Relaxed structures from a DFT study of these cases:
- perovskite BaTiO3 with 2 Bi for Ba and 2 Sc for Ti in 8 formula units; one quasi-random cell, stress-free
- perovskite BiScO3; stress-free

They can include metastable forms, forms that only their symmetry keeps from distorting, and reference structures, such as a clean host or a free molecule. Many lattices were held, and may come from another functional. Learned potentials proposed many of the starting structures, and made any amorphous part.

A crystal, started in the perovskite structure (Ba3BiScTi3O12), relaxed in PBEsol with the lattice free:
{"group": "Cm", "cell": {"a": 11.269, "b": 11.248, "c": 8.265, "beta": 90.65}, "sites": [["Ba", "2a", 0.4978, 0, 0.0029], ["Ba", "2a", 0.4983, 0, 0.5056], ["Ba", "4b", 0.2469, 0.2488, 0.5035], ["Ba", "4b", 0.2487, 0.2502, 0.0005], ["Bi", "2a", 0.0002, 0, 0.0698], ["Bi", "2a", 0.4784, 0.5, 0.5645], ["O", "2a", 0.2442, 0.5, 0.995], ["O", "2a", 0.2502, 0, 0.9788], ["O", "2a", 0.2542, 0, 0.4783], ["O", "2a", 0.2731, 0.5, 0.4937], ["O", "4b", 0.0024, 0.2533, 0.9818], ["O", "4b", 0.1217, 0.3671, 0.7326], ["O", "4b", 0.1225, 0.3661, 0.2491], ["O", "4b", 0.1244, 0.1192, 0.2242], ["O", "4b", 0.1255, 0.1214, 0.7282], ["O", "4b", 0.3733, 0.1266, 0.24], ["O", "4b", 0.3749, 0.1271, 0.7403], ["O", "4b", 0.3874, 0.3764, 0.732], ["O", "4b", 0.3889, 0.3767, 0.2174], ["O", "4b", 0.4954, 0.2555, 0.4803], ["Sc", "2a", 0.2462, 0.5, 0.7553], ["Sc", "2a", 0.2495, 0.5, 0.2472], ["Ti", "2a", 0.2408, 0, 0.7608], ["Ti", "2a", 0.25, 0, 0.2622], ["Ti", "4b", 0.4978, 0.244, 0.7638], ["Ti", "4b", 0.4983, 0.2454, 0.263]]}

A crystal, started in the perovskite structure (Ba3BiScTi3O12), relaxed in LDA with the lattice free:
{"group": "Cm", "cell": {"a": 11.184, "b": 11.162, "c": 8.118, "beta": 90.58}, "sites": [["Ba", "2a", 0.4978, 0, 0.5038], ["Ba", "2a", 0.4981, 0, 0.0017], ["Ba", "4b", 0.2472, 0.2486, 0.5017], ["Ba", "4b", 0.2488, 0.2503, 0.9991], ["Bi", "2a", 0.4796, 0.5, 0.5613], ["Bi", "2a", 0.498, 0.5, 0.0654], ["O", "2a", 0.247, 0.5, 0.9953], ["O", "2a", 0.2508, 0, 0.9818], ["O", "2a", 0.2535, 0, 0.481], ["O", "2a", 0.2736, 0.5, 0.4944], ["O", "4b", 0.0021, 0.2526, 0.9845], ["O", "4b", 0.1217, 0.3673, 0.7333], ["O", "4b", 0.1224, 0.3664, 0.2489], ["O", "4b", 0.1239, 0.1194, 0.2248], ["O", "4b", 0.1252, 0.1215, 0.7293], ["O", "4b", 0.3733, 0.1267, 0.2407], ["O", "4b", 0.3746, 0.1269, 0.7408], ["O", "4b", 0.3875, 0.3768, 0.7329], ["O", "4b", 0.3887, 0.377, 0.2191], ["O", "4b", 0.4957, 0.2558, 0.4833], ["Sc", "2a", 0.2464, 0.5, 0.7534], ["Sc", "2a", 0.2489, 0.5, 0.2474], ["Ti", "2a", 0.242, 0, 0.7592], ["Ti", "2a", 0.249, 0, 0.2598], ["Ti", "4b", 0.4981, 0.2449, 0.7619], ["Ti", "4b", 0.4983, 0.2459, 0.2611]]}

A crystal, started in the perovskite structure (Ba3BiScTi3O12), relaxed in PBEsol with the lattice free:
{"group": "Cm", "cell": {"a": 11.256, "b": 11.238, "c": 8.294, "beta": 90.51}, "sites": [["Ba", "2a", 0.001, 0.5, 0.0046], ["Ba", "2a", 0.0011, 0.5, 0.5046], ["Ba", "4b", 0.2484, 0.2512, 0.5026], ["Ba", "4b", 0.2485, 0.2513, 0.0025], ["Bi", "2a", 0.4943, 0.5, 0.5726], ["Bi", "2a", 0.4951, 0.5, 0.0726], ["O", "2a", 0.2516, 0, 0.9774], ["O", "2a", 0.2518, 0, 0.4774], ["O", "2a", 0.2524, 0.5, 0.9941], ["O", "2a", 0.2535, 0.5, 0.4941], ["O", "4b", 0.1214, 0.3661, 0.7402], ["O", "4b", 0.1214, 0.3661, 0.2408], ["O", "4b", 0.1233, 0.1195, 0.7239], ["O", "4b", 0.1234, 0.1194, 0.2239], ["O", "4b", 0.3728, 0.1265, 0.74], ["O", "4b", 0.3728, 0.1264, 0.2399], ["O", "4b", 0.3873, 0.3761, 0.7246], ["O", "4b", 0.3874, 0.3761, 0.2239], ["O", "4b", 0.4985, 0.2506, 0.4803], ["O", "4b", 0.4989, 0.2502, 0.9804], ["Sc", "2a", 0.2486, 0.5, 0.7516], ["Sc", "2a", 0.2487, 0.5, 0.2514], ["Ti", "2a", 0.2493, 0, 0.7624], ["Ti", "2a", 0.2495, 0, 0.2625], ["Ti", "4b", 0.4986, 0.2453, 0.764], ["Ti", "4b", 0.4986, 0.2454, 0.264]]}

A crystal, started in the perovskite structure (Ba3BiScTi3O12), relaxed in r2SCAN+rVV10 with the lattice free:
{"group": "Cm", "cell": {"a": 11.298, "b": 11.27, "c": 4.155, "beta": 90.4}, "sites": [["Ba", "2a", 0.0015, 0.5, 0.0073], ["Ba", "4b", 0.2488, 0.2516, 0.0021], ["Bi", "2a", 0.4961, 0.5, 0.1499], ["O", "2a", 0.2512, 0, 0.9543], ["O", "2a", 0.2514, 0.5, 0.9876], ["O", "4b", 0.1207, 0.3659, 0.4818], ["O", "4b", 0.1228, 0.1189, 0.4489], ["O", "4b", 0.3724, 0.1265, 0.4811], ["O", "4b", 0.3877, 0.3765, 0.4488], ["O", "4b", 0.4987, 0.2508, 0.9595], ["Sc", "2a", 0.2485, 0.5, 0.5017], ["Ti", "2a", 0.2504, 0, 0.5257], ["Ti", "4b", 0.499, 0.2459, 0.5282]]}
